DFT results

Sr(111)/N-terminated Ta2N(−12−11) | r2SCAN+rVV10 | reversible work per unit area to separate the interface into two free surfaces: 1.73 J/m² | Young contact angle θY: 0 deg | metal–substrate distance: 1.72 Å
orthorhombic Bi2Al4O9(010) with a cubic PrMg(110) overlayer | r2SCAN+rVV10 (remark: this method failed a lab check: work of separation) | work per unit area to separate the interface into two free surfaces: 3.34 J/m²
CuZn(110)/Nb2O5(111) | r2SCAN+rVV10 (remark: this method failed a lab check: a work of adhesion's change between two substrates) | reversible work per unit area to separate the interface into two free surfaces: 0.60 J/m² | work of adhesion (capped at twice the metal surface energy): 0.60 J/m² | Young contact angle θY: 129 deg
tetragonal AgAlS2(110) with a hexagonal Cd(0001) overlayer | r2SCAN+rVV10 (remark: this method failed a lab check: work of separation) | work per unit area to separate the interface into two free surfaces: 0.44 J/m²
HfSiO4/largely disordered LaTl interface, with 4.5 O/nm² at the interface | r2SCAN meta-GGA (remark: a learned potential made the glass) | electrode work function (WF) after interface cleavage: 2.730 eV
tetragonal CdSnAs2(110) with a cubic InP(110) overlayer | r2SCAN+rVV10 | reversible work per unit area to separate the interface into two free surfaces: 1.48 J/m² | shortest interatomic distance across the interface: 2.53 Å | interface dipole: 0.05 eV
rhombohedral YOF(0001) with a cubic Ni3Si(111) overlayer | r2SCAN+rVV10 | shortest interatomic distance across the interface: 2.27 Å | interface dipole: 0.92 eV
tetragonal CuGaSe2(103) with a tetragonal CuInS2(103) overlayer, fit 3 | r2SCAN+rVV10 | reversible work per unit area to separate the interface into two free surfaces: 1.69 J/m² | shortest interatomic distance across the interface: 2.25 Å | interface dipole: 0.27 eV
CuGa2 contact to GaN(0001) | r2SCAN with HSE06 band edges (remark: this method failed its lab check) | Ec − EF at the interface: 1.33 eV | EF − Ev at the interface: 1.82 eV
Ti5Sn3 on BeTe(001) | r2SCAN with HSE06 band edges (remark: this method failed its lab check) | Ec − EF at the interface: 1.22 eV | EF − Ev at the interface: 1.19 eV
TiN(001) on Ta2B(101) (CuAl2 structure) | r2SCAN+rVV10 | metal–substrate distance: 1.98 Å
tetragonal ThCl4(100) with a rhombohedral Ca2AsI(0001) overlayer | r2SCAN+rVV10 | work per unit area to separate the interface into two free surfaces: 0.64 J/m² | shortest interatomic distance across the interface: 2.88 Å | interface dipole: -0.45 eV